Calculated properties

| Compound | Space group | System | Theory | Remark | Formation energy [eV per atom] |
|---|---|---|---|---|---|
| ordered BiSbS1.5Te1.5 | Pm | ultrathin sheet, layer number N = 1 | HSE06+D3(BJ) | doubtful: it includes the strain energy of another functional's geometry | -0.16 |
| RuNi4Si10 | R-3m | - | PET-OMat-S (machine-learned potential) | - | -0.35 |
| NbRuRhAl | P4mm | - | PBEsol | - | -0.62 |
| SnSiGe2 | Imm2 | - | HSE06 | doubtful: it includes the strain energy of another functional's geometry | 0.08 |